Task: estimate the PBE result for AlV (P-6m2) (-0.75% biaxial strain in the (0001) plane).
Answer: density of states within about 0.2 eV of the Fermi energy 0.680 states/eV per atom, strain energy per atom 1.687 meV/atom and mean biaxial stress (tension positive) -2.567 GPa

Task: estimate the TPSS result for hafnium indium carbide MAX phase (P63/mmc).
Answer: density of states within about 0.2 eV of the Fermi energy 0.243 states/eV per atom

Task: estimate the LDA result for tetragonal PtCoGeSi (P4mm).
Answer: density of states within about 0.2 eV of the Fermi energy 0.637 states/eV per atom and average band velocity magnitude at EF 3.011 10⁵ m/s

Task: estimate the PBE+D3(BJ) result for monoclinic BiIn4Ag3 (Pm).
Answer: density of states within about 0.2 eV of the Fermi energy 0.362 states/eV per atom